Computed values

Rb2ThBr6 (space group Fm-3m)
functional: r²SCAN+rVV10
net magnetic moment μ: 0.00 μB/atom

AlSbO3 (space group No. 148)
functional: rev-vdW-DF2
net magnetic moment μ: 0.00 μB/atom

Mg3VO4 (space group No. 123)
functional: r2SCAN
net magnetic moment μ: 0.00 μB/atom

Bi2OCl2F2 (space group P-1)
functional: r²SCAN+rVV10
net magnetic moment μ: 0.00 μB/atom

NiVCl6 (space group No. 162)
functional: r²SCAN+U
remark: the magnetic order is undecided
net magnetic moment μ: 0.38 μB/atom

orthorhombic perovskite BiInO3 (space group No. 33)
functional: HSE06+D3
net magnetic moment μ: 0.00 μB/atom

W2KrTe4 (space group No. 164)
functional: r²SCAN+rVV10
net magnetic moment μ: 0.00 μB/atom

KZnAlAs2 (space group P3m1)
functional: r²SCAN+rVV10
net magnetic moment μ: 0.00 μB/atom

YTaO4 (space group No. 141)
functional: PBE
net magnetic moment μ: 0.00 μB/atom

FeVMoO7 (space group No. 173)
functional: r²SCAN+U
net magnetic moment μ: 0.00 μB/atom

CaMg2N2 (space group No. 164)
functional: r2SCAN
net magnetic moment μ: 0.00 μB/atom

CsNaRu2O6 (space group No. 12)
functional: r²SCAN+rVV10
net magnetic moment μ: 0.00 μB/atom

La2Sm3CuBi3 (space group P63/mcm)
functional: r2SCAN
remark: 4f moments left out; the magnetic order is undecided
net magnetic moment μ: 0.10 μB/atom

Fe6CoGa (space group No. 123)
functional: r2SCAN
net magnetic moment μ: 2.24 μB/atom

Cs4C5O11(CO3) (space group P1)
functional: r2SCAN
net magnetic moment μ: 0.00 μB/atom

Sr3Ti4F18 (space group No. 2)
functional: r2SCAN
remark: the magnetic order is undecided
net magnetic moment μ: 0.16 μB/atom